* Fe$_5$Si (P$\bar{3}$m1, No. 164): r2SCAN meta-GGA imaginary part of the interband dielectric function at 0.5 eV 53, imaginary part of the interband dielectric function at 0.75 eV 39, imaginary part of the interband dielectric function at 1 eV 36, imaginary part of the interband dielectric function at 1.25 eV 28, imaginary part of the interband dielectric function at 1.5 eV 26, imaginary part of the interband dielectric function at 2 eV 17
* InIr$_2$Sr$_2$ (C2/c, No. 15): r2SCAN meta-GGA imaginary part of the interband dielectric function at 3 eV 11, imaginary part of the interband dielectric function at 5 eV 4.4
* YSbS (P4/nmm, No. 129): r2SCAN meta-GGA imaginary part of the interband dielectric function at 0.5 eV 0.71, imaginary part of the interband dielectric function at 0.75 eV 0.73, imaginary part of the interband dielectric function at 1 eV 2.0, imaginary part of the interband dielectric function at 1.25 eV 5.3, imaginary part of the interband dielectric function at 1.5 eV 13, imaginary part of the interband dielectric function at 2 eV 6.0
* PtPdGe$_2$ (P2$_1$/m, No. 11): r2SCAN meta-GGA imaginary part of the interband dielectric function at 0.5 eV 47, imaginary part of the interband dielectric function at 0.75 eV 38, imaginary part of the interband dielectric function at 1 eV 24, imaginary part of the interband dielectric function at 1.25 eV 21, imaginary part of the interband dielectric function at 1.5 eV 22, imaginary part of the interband dielectric function at 2 eV 21
* Sn$_3$PtCa$_2$ (Cm, No. 8): r2SCAN meta-GGA imaginary part of the interband dielectric function at 0.5 eV 35, imaginary part of the interband dielectric function at 0.75 eV 38, imaginary part of the interband dielectric function at 1 eV 32, imaginary part of the interband dielectric function at 1.25 eV 27, imaginary part of the interband dielectric function at 1.5 eV 23, imaginary part of the interband dielectric function at 2 eV 23
* Zn$_8$MgSr$_3$ (R3m, No. 160): r2SCAN meta-GGA imaginary part of the interband dielectric function at 3 eV 6.8, imaginary part of the interband dielectric function at 5 eV 3.3
* Sn$_2$La (Cmmm, No. 65): r2SCAN meta-GGA imaginary part of the interband dielectric function at 0.5 eV 67, imaginary part of the interband dielectric function at 0.75 eV 51, imaginary part of the interband dielectric function at 1 eV 35, imaginary part of the interband dielectric function at 1.25 eV 27, imaginary part of the interband dielectric function at 1.5 eV 24, imaginary part of the interband dielectric function at 2 eV 16
* SrCaF5 (P4/mmm): r2SCAN meta-GGA imaginary part of the interband dielectric function at 3 eV 0.09, imaginary part of the interband dielectric function at 5 eV 0.00
* BiSn$_3$ (Fm$\bar{3}$m, No. 225): r2SCAN+rVV10 imaginary part of the interband dielectric function at 0.5 eV 84, imaginary part of the interband dielectric function at 0.75 eV 45, imaginary part of the interband dielectric function at 1 eV 36, imaginary part of the interband dielectric function at 1.25 eV 32, imaginary part of the interband dielectric function at 1.5 eV 23, imaginary part of the interband dielectric function at 2 eV 23
* Sc$_6$As$_3$SeS$_2$ (C2/m, No. 12): r2SCAN meta-GGA imaginary part of the interband dielectric function at 3 eV 7.8, imaginary part of the interband dielectric function at 5 eV 8.1
* Ir$_3$CaB$_2$ (P6/mmm, No. 191): r2SCAN meta-GGA imaginary part of the interband dielectric function at 0.5 eV 13, imaginary part of the interband dielectric function at 0.75 eV 20, imaginary part of the interband dielectric function at 1 eV 32, imaginary part of the interband dielectric function at 1.25 eV 15, imaginary part of the interband dielectric function at 1.5 eV 11, imaginary part of the interband dielectric function at 2 eV 13
* Ti$_2$S$_3$ (titanium(III) sulfide) (P$\bar{3}$1c, No. 163): r2SCAN meta-GGA imaginary part of the interband dielectric function at 0.5 eV 28, imaginary part of the interband dielectric function at 0.75 eV 25, imaginary part of the interband dielectric function at 1 eV 25, imaginary part of the interband dielectric function at 1.25 eV 15, imaginary part of the interband dielectric function at 1.5 eV 9.2, imaginary part of the interband dielectric function at 2 eV 6.4
* ZnRh$_3$Mg$_4$ (I4/mmm, No. 139): r2SCAN meta-GGA imaginary part of the interband dielectric function at 3 eV 8.4, imaginary part of the interband dielectric function at 5 eV 4.6
* AgRuY$_4$ (F$\bar{4}$3m, No. 216): r2SCAN meta-GGA imaginary part of the interband dielectric function at 3 eV 12, imaginary part of the interband dielectric function at 5 eV 5.1
* Ta$_3$HfC$_2$ (P$\bar{3}$m1, No. 164): r2SCAN meta-GGA imaginary part of the interband dielectric function at 0.5 eV 47, imaginary part of the interband dielectric function at 0.75 eV 31, imaginary part of the interband dielectric function at 1 eV 22, imaginary part of the interband dielectric function at 1.25 eV 22, imaginary part of the interband dielectric function at 1.5 eV 21, imaginary part of the interband dielectric function at 2 eV 19
* AuPd$_2$Mg$_2$ (Cmc2$_1$, No. 36): r2SCAN meta-GGA imaginary part of the interband dielectric function at 3 eV 8.7, imaginary part of the interband dielectric function at 5 eV 4.0
* La$_5$GeBi$_4$ (I4/m, No. 87): r2SCAN+rVV10 imaginary part of the interband dielectric function at 3 eV 10, imaginary part of the interband dielectric function at 5 eV 11
* IrCoMn$_2$ (I$\bar{4}$m2, No. 119): r2SCAN meta-GGA imaginary part of the interband dielectric function at 0.5 eV 34, imaginary part of the interband dielectric function at 0.75 eV 30, imaginary part of the interband dielectric function at 1 eV 36, imaginary part of the interband dielectric function at 1.25 eV 41, imaginary part of the interband dielectric function at 1.5 eV 40, imaginary part of the interband dielectric function at 2 eV 23
* GaZnNiCo (F$\bar{4}$3m, No. 216): r2SCAN meta-GGA imaginary part of the interband dielectric function at 3 eV 8.0, imaginary part of the interband dielectric function at 5 eV 10
* Ca2YGa6 (P6/mmm): r2SCAN meta-GGA imaginary part of the interband dielectric function at 0.5 eV 35, imaginary part of the interband dielectric function at 0.75 eV 18, imaginary part of the interband dielectric function at 1 eV 15, imaginary part of the interband dielectric function at 1.25 eV 18, imaginary part of the interband dielectric function at 1.5 eV 22, imaginary part of the interband dielectric function at 2 eV 20
* Ga$_2$La$_3$Si$_4$ (C2/m, No. 12): r2SCAN meta-GGA imaginary part of the interband dielectric function at 3 eV 13, imaginary part of the interband dielectric function at 5 eV 7.7
* TaScN$_2$ (P6$_3$/mmc, No. 194): r2SCAN meta-GGA imaginary part of the interband dielectric function at 3 eV 15, imaginary part of the interband dielectric function at 5 eV 6.3
* CoFe$_3$Mo$_2$ (P6$_3$/mmc, No. 194): r2SCAN meta-GGA imaginary part of the interband dielectric function at 0.5 eV 86, imaginary part of the interband dielectric function at 0.75 eV 60, imaginary part of the interband dielectric function at 1 eV 43, imaginary part of the interband dielectric function at 1.25 eV 36, imaginary part of the interband dielectric function at 1.5 eV 40, imaginary part of the interband dielectric function at 2 eV 36
* Cu$_{12}$BaSi$_6$ (R$\bar{3}$m, No. 166): r2SCAN meta-GGA imaginary part of the interband dielectric function at 3 eV 13, imaginary part of the interband dielectric function at 5 eV 6.2